Calculated properties

GGA-PBEsol gives Cu_Zn in α-potassium tetrabromozincate [No. 11] (dopant: Cu, 25%) a net spin magnetization integrated over the cell of 1 μB and a highest spin magnetic moment among all atomic sites of 0.414 μB.
HISS predicts that neutral Pᵢ in monoclinic RhPO₅ [No. 15] (28-site supercell) has a net spin magnetization integrated over the cell of 1 μB and a highest spin magnetic moment among all atomic sites of 0.908 μB.